Calculated properties

At the transition-state theory on r2SCAN+rVV10 level, the reaction Si-H* + Ru(EtCp)2 → Si-Ru(EtCp)* + EtCpH (Ru(EtCp)2 = bis(ethylcyclopentadienyl)ruthenium) at a full inhibitor layer of butylphosphonic acid (bound by BuPO3H2 + H* → PC4H10O3* + H2; 5.1 per nm²) on 2×1-reconstructed Si(100) with both atoms of each dimer terminated by one H apiece (1.18 nm² surface unit cell, gas-phase pressure of 10 Pa) (remark: not checked against measurements; a surface atom is drawn up, over an unknown barrier; from a constrained structure, not a true saddle; its electronic state is in doubt; other bonds change too; with estimated vibrations) shows an activation energy of the reaction from the adsorbed state, from the local Arrhenius slope at 250 °C of 6.31 eV, a log10 of the pre-exponential factor for the reaction from the adsorbed state in s⁻¹ at 250 °C of 11.4, a common logarithm of the forward reaction rate coefficient (per second, from the adsorbed state) at 250 °C of -49.4 and a base-10 logarithm of the reactive sticking coefficient, 250 °C of -62.8.
At the HSE06 (partly with r2SCAN force constants) + T-matrix and Boltzmann transport level, a chromium-on-indium substitution (Cr_In) in ZnInGaO₄ (indium gallium zinc oxide) (space group R3m, no. 160) (ordered structure, neutral defect, 3 unpaired electrons, defect concentration 1 × 10²⁰ cm⁻³, directionally averaged) (remark: the same calculation in r2SCAN missed its lab check; leaves out scattering by the defect's spin or reorientation; the real, disordered material conducts heat much less well; probably a little high, from the phonon mesh) shows a reduction in lattice thermal conductivity at 300 K of 5.9 % and a thermal resistivity increment ΔW (300 K) of 2.5 m K/kW.
According to r2SCAN+rVV10 on rev-vdW-DF2 geometries, an ordered monolayer of the thiol C10H5F17S (R-SH → RS* + ½ H2, R = 1H,1H,2H,2H-perfluorodecyl) on pristine Ta(110) (coverage 3.26 molecules nm⁻², 1 per surface cell) (remark: not checked against measurements) has a ΔE_rxn per molecule (vs uncoated surface + gas, negative if favourable) of -4.08 eV and a work function of the bare surface of 4.99 eV.
At the PBEsol (partly with r2SCAN force constants) + T-matrix and Boltzmann transport level, a sodium-on-indium substitution (Na_In) in cubic indium oxide (In site with C2 symmetry, neutral charge state, defect concentration 1×10²⁰ cm⁻³, T = 300 K, RTA) (remark: the same calculation in r2SCAN missed its lab check) shows a ν at 50% cumulative κ_L of 1.2 THz and a phonon mean free path at 50% cumulative thermal conductivity of 150 nm.
At the r2SCAN with HSE06 band edges level, a chromium interstitial (Crᵢ) in α-silicon nitride (growth conditions chosen to minimise the dopant's formation energy, Cr chemical potential 0 eV referenced to the element) (remark: a lower state may be missing; not checked against measurements) shows an E_f(q = +2, E_F = E_VBM) of -2.41 eV, an E_f(q = +1, E_F = E_VBM) of -0.34 eV, an E_f(q = 0, E_F = E_VBM) of 5.11 eV, an E_f(q = -1, E_F = E_VBM) of 10.28 eV, an E_f(q = -2, E_F = E_VBM) of 15.77 eV and an E_f(q = -3, E_F = E_VBM) of 21.36 eV.
At the PBE0-D3(BJ)//ωB97X-D3(BJ) level, the dissociation of gaseous SiCl into Si and Cl atoms (remark: not checked against measurements) shows a BDE(0 K) of 4.42 eV.
At the rev-vdW-DF2 level, the elementary step Ti(C₂H₄)I₃* + * → TiI₃* + C₂H₄* on Al-terminated Al₃Ti(110) (remark: this method missed its lab check; the program warned about an electronic state) shows an activation energy (E_a) relative to the adsorbed reactant state of 0.41 eV.
At the DFT-r2SCAN level, monoclinic β-Ga₂O₃ (C2/m) with 8.33% of the Ga atoms replaced by Ti (3.2×10²¹ cm⁻³) (neutral dopant in a periodic supercell, site coordinated by 6 O, undoped r2SCAN lattice parameters, without SOC) (remark: not checked against measurements; one dopant per cell can't show mixed charge states; dopant states pin the Fermi level, so the carrier count is an estimate) shows a number of free electrons per dopant atom of 0.03.